Computed values

Task: estimate the DFT-r2SCAN result for elpasolite-type (NH<sub>4</sub>)<sub>2</sub>NaGaF<sub>6</sub>.
Answer: hull distance 0.0 meV/atom, cohesive energy 3.71 eV atom⁻¹ and theoretical density 2.66 g/cc

Task: estimate the DFT-r2SCAN result for MgCr2S4 [Fd-3m].
Answer: atomic volume 19 A^3/atom

Task: estimate the DFT-r2SCAN result for CaGeSiO<sub>5</sub> [No. 15] (temp. 600 K).
Answer: percentage ratio of third-order to harmonic forces under classical thermal sampling 19, Γ<sub>4ph</sub> as a percentage of Γ<sub>total</sub> for heat-carrying phonons 11 and tunnelling contribution as a percentage of thermal conductivity 21

Task: estimate the DFT-r2SCAN result for LiMgVO<sub>4</sub> [No. 63] (temp. 300 K).
Answer: κ<sub>lat</sub> (a axis) 8.1 W m⁻¹ K⁻¹, κ<sub>L</sub> along b 7.8 W m⁻¹ K⁻¹ and lattice part of the thermal conductivity along c 8.9 W m⁻¹ K⁻¹

Task: estimate the r²SCAN+rVV10 result for GeAs4Se7 [P-3m1].
Answer: theoretical E<sub>g</sub>^dir 0.53 eV

Q: What does r²SCAN+U give for NiV<sub>2</sub>O<sub>6</sub> (nickel(II) metavanadate) [No. 15]?
A: The average phonon frequency of the Ni atoms is 200 cm^-1, the average phonon frequency of the V atoms is 405 cm^-1 and the average phonon frequency of the O atoms is 435 cm^-1.

Q: What does DFT-r2SCAN give for BaZr<sub>3</sub>O<sub>4</sub>F<sub>6</sub> [No. 225] (remark: without LO-TO splitting)?
A: The highest optical phonon frequency at Γ is 675 cm^-1.

Task: estimate the DFT-r2SCAN result for Ca<sub>5</sub>Ge<sub>3</sub>O<sub>11</sub> [No. 2].
Answer: frequency of the highest polar LO mode 849 cm^-1

Q: What does DFT-r2SCAN give for scheelite-type SrZnF<sub>4</sub>?
A: The wavenumber ν̃ of the most intense IR line is 426 cm^-1, the intensity of the strongest IR band is 413 km/mol, the total infrared intensity is 1231 km/mol and the frequency of the highest polar LO mode is 505 cm^-1.

Task: estimate the r²SCAN+SOC result for electrons in RbNaS [P4/nmm].
Answer: 900 K Seebeck coefficient when doped to 1e+18 carriers per cubic centimeter -486 uV/K, 900 K Seebeck coefficient when doped to 1e+19 carriers per cubic centimeter -290 uV/K and 900 K Seebeck coefficient when doped to 1e+20 carriers per cubic centimeter -120 uV/K

Q: What does DFT-r2SCAN give for Al(OH)<sub>3</sub> (ATH) [No. 19]?
A: The centre wavenumber of the strongest Raman band is 3226 cm^-1, the percentage contribution of the strongest mode to the total integrated Raman intensity is 41, the Raman efficiency of the strongest peak is 110 ×10⁻⁹ per cm per sr, the Raman scattering efficiency dS/dΩ summed over all modes is 270 ×10⁻⁹ per cm per sr and the directionally averaged high-frequency permittivity is 2.70.

Task: estimate the DFT-r2SCAN result for PdCrSnO<sub>6</sub> [No. 102] (temp. 300 K).
Answer: κ<sub>L</sub> ∥ a (within one 100 nm grain) 10 W m⁻¹ K⁻¹, b-axis κ<sub>ph</sub> within one 100 nm crystallite 10 W m⁻¹ K⁻¹ and single-grain lattice thermal conductivity κ<sub>l</sub> (c axis, 100 nm grain) 9.0 W m⁻¹ K⁻¹

Task: estimate the r²SCAN+U result for Ba<sub>3</sub>Hf<sub>2</sub>VO<sub>9</sub> [No. 12] (temp. 300 K).
Answer: frequency ω at which the normalized cumulative κ<sub>L</sub> reaches 50% 73 cm^-1 and frequency ω at which the normalized cumulative κ<sub>L</sub> reaches 90% 249 cm^-1

Q: What does r²SCAN+SOC give for AuTe₂Cl [Cmcm, no. 63] (remark: The undoped crystal's own electrons and holes change the coefficient by 10 μV/K or more up to 10²⁰ per cm³ at 300 K, up to 10²⁰ at 600 K and up to 10²⁰ at 900 K, and the second set's often at heavier doping and lower temperature too. Those values, of which some even have their sign reversed, hang on the overlap, and on giving electrons and holes the same relaxation time. r2SCAN can close a real gap. HSE06 gives these bands no gap)?
A: The Seebeck coefficient S<sub>a</sub> of the undoped material at room temperature is 18 uV/K, the Seebeck coefficient S<sub>a</sub> of the undoped material at 600 K is 26 uV/K, the Seebeck coefficient S<sub>a</sub> of the undoped material at 900 K is 23 uV/K, the thermopower S (undoped, b direction, 300 K) is -114 uV/K, the thermopower S (undoped, b direction, 600 K) is -172 uV/K and the thermopower S (undoped, b direction, 900 K) is -198 uV/K.

Task: estimate the DFT-r2SCAN result for CsRu<sub>2</sub>As<sub>2</sub> [No. 139].
Answer: Drude plasma energy 3.0 eV, root-mean-square Fermi velocity 0.40 ×10⁶ m/s, ω<sub>log</sub> 12 meV, coupling-weighted RMS phonon energy 19 meV, λ⟨(ħω)²⟩ 110 meV² and median phonon energy weighted by α²F(ω)/ω 13 meV

Task: estimate the HSE06+SOC result for mobile electrons in Li<sub>8</sub>SiO<sub>6</sub> (octalithium silicate) [No. 185].
Answer: 600 K Seebeck coefficient when doped to 1e+18 carriers per cubic centimeter -525 uV/K, 600 K Seebeck coefficient when doped to 1e+19 carriers per cubic centimeter -329 uV/K and 600 K Seebeck coefficient when doped to 1e+20 carriers per cubic centimeter -151 uV/K